DFT results

Calculations on SrCsBr3 (Imma) with HSEsol yield an average volume per atom of 40.0 Å³ per atom.